rev-vdW-DF2 run on W2Ir3Zn (P4/mmm), Li dopant on a Zn site, 1 of 4 replaced (remark: doubtful: it includes the strain energy of another functional's geometry) finished: ΔE_sub = 0.2 eV
DFT (PBEsol) run on LiNbO3-type LiTaO3, Si dopant on an O site, 1 of 24 replaced finished: ΔE_sub = 8.9 eV
BEEF-vdW run on BaCu4As2 (R-3m), Sn dopant on an As site, 1 of 8 replaced (remark: doubtful: it includes the strain energy of another functional's geometry) finished: ΔE_sub = 0.8 eV
SevenNet-l3i5 (machine-learned potential) run on SrAg6F8 (R-3), O dopant on a F site (7-fold site), 1 of 24 replaced finished: ΔE_sub = 2.2 eV
DFT-LDA run on β-As2Te3, Lu dopant on a Te site (3-fold site), 1 of 21 replaced (remark: doubtful: it includes the strain energy of another functional's geometry) finished: ΔE_sub = -0.7 eV
r2SCAN+rVV10 run on B2 NiMn (Pm-3m), Ag substituting for Mn, 1 in 16 finished: ΔE_sub = 1.2 eV
HSE06 hybrid DFT run on Zr3TiWSi3 (P-6c2), Hf dopant on a Ti site, 1 of 4 replaced finished: ΔE_sub = 0.4 eV
mBEEF run on Ba2LaTaO6 (R-3), Mg dopant on a Ba site, 1 of 6 replaced (remark: doubtful: it includes the strain energy of another functional's geometry) finished: ΔE_sub = 2.2 eV
vdW-DF-cx run on V6RhPt (Pm-3), Fe substituting for Rh, 1 in 4 (remark: doubtful: it includes the strain energy of another functional's geometry) finished: ΔE_sub = 0.4 eV
SG4 run on Ta2Nb4As3P3 (C2), Si dopant on a P site (next to 3 Nb and 3 Ta), 1 of 9 replaced (remark: doubtful: it includes the strain energy of another functional's geometry) finished: ΔE_sub = 1.4 eV
optPBE-vdW run on MnRh2Ga (Fm-3m), Cu dopant on a Mn site, 1 of 8 replaced (remark: doubtful: it includes the strain energy of another functional's geometry) finished: ΔE_sub = 0.6 eV
r2SCAN meta-GGA run on ordered In0.5Ga0.5As0.875Sb0.125 (Pm), Mg dopant on an In site (site 4 of 4), 1 of 8 replaced finished: ΔE_sub = -0.1 eV
r2SCAN meta-GGA run on Ba2ZnBi2 (Cmc21), Te dopant on a Bi site (8-fold site), 1 of 12 replaced (remark: doubtful) finished: ΔE_sub = -1.3 eV
r2SCAN meta-GGA run on SbGaS2Te (Cc), Bi dopant on a Te site, 1 of 6 replaced (remark: doubtful: it includes the strain energy of another functional's geometry) finished: ΔE_sub = 0.8 eV
SevenNet-l3i5 (machine-learned potential) run on ordered Sn0.3125Ge0.6875 (Pm), In dopant on a Sn site (site 5 of 5), 1 of 10 replaced finished: ΔE_sub = 0.2 eV
MACE-MPA-0 (machine-learned potential) run on YB6 (Pm-3m), Sc substituting for Y, 1 in 4 finished: ΔE_sub = 1.0 eV
r2SCAN meta-GGA run on Cs2VCl4Br2 (I4/mmm), Ba dopant on a Cs site, 1 of 8 replaced (remark: doubtful: the reference from which the result counts may be unsound) finished: ΔE_sub = -3.6 eV
HSE06 hybrid DFT run on IrN2 (P21/c), S dopant on a N site (site 1 of 2), 1 of 32 replaced (remark: doubtful: it includes the strain energy of another functional's geometry) finished: ΔE_sub = 0.8 eV
MS1 run on RhPCl2, Si dopant on a P site in a sheet, 1 of 9 replaced (remark: doubtful: it includes the strain energy of another functional's geometry) finished: ΔE_sub = 1.3 eV
HSE06 hybrid DFT run on Y2InN (R-3m), P dopant on a N site, 1 of 7 replaced finished: ΔE_sub = 0.6 eV
DFT (PBEsol) run on Ni3Zn4 (P63/m), Au dopant on a Zn site (next to 9 Ni and 3 Zn), 1 of 16 replaced finished: ΔE_sub = 0.5 eV
DFT-LDA run on W3CrB4 (P1), Ga dopant on a B site (site 4 of 4), 1 of 16 replaced (remark: doubtful: it includes the strain energy of another functional's geometry) finished: ΔE_sub = 2.7 eV
WC run on Ca5Au2 (P-1), Hf dopant on a Ca site (3-fold site), 1 of 20 replaced (remark: doubtful: it includes the strain energy of another functional's geometry) finished: ΔE_sub = 1.6 eV
r2SCAN+SOC run on Sc4AuGa3 (P4/mmm), Li substituting for Au, 1 in 4 finished: ΔE_sub = 1.2 eV